{"compound": "3C-SiC", "system": "zinc substitutional on carbon", "method": "r2SCAN", "remark": "this charge state isn't settled", "closest zinc–silicon distance, charge state +2 [Å]": 2.19, "distance of the Zn atom from the lattice site, charge +2 [Å]": 0.14, "closest zinc–silicon distance, charge state +1 [Å]": 2.18, "distance of the Zn atom from the lattice site, charge +1 [Å]": 0.00, "closest zinc–silicon distance, charge state 0 [Å]": 2.13, "distance of the Zn atom from the lattice site, charge 0 [Å]": 0.05}